Simulation summary

Calculations on the reaction Ru(CH3CH)Cp(CO)2* → RuCp(CO)2* + CH3CH* on Ru(0001) with r2SCAN+rVV10//rev-vdW-DF2 (remark: the same calculation in rev-vdW-DF2 missed its lab check; the barrier may be too low, as DFT didn't follow the whole path) yield an activation barrier from the adsorbed reactant of 0.04 eV.